Computed values

| Formula | Symmetry | Method | G [GPa] | Elastic modulus [GPa] | Poisson ratio (ν) | ρ [g/cc] | K [GPa] | Universal elastic anisotropy index |
|---|---|---|---|---|---|---|---|---|
| MnPt6Zn5 | Cmmm | DFT (r2SCAN) | 70.9 | 190 | 0.34 | 15.1 | 193 | 0.77 |